{"formula": "Ni₂RhTe₄", "sg": "C2/m", "xc": "LAK", "remark": "doubtful: it includes the strain energy of another functional's geometry", "enthalpy of mixing ΔH_mix from the C2/m end members Rh₃Te₄ and Ni₃Te₄ [meV/atom]": -1.921}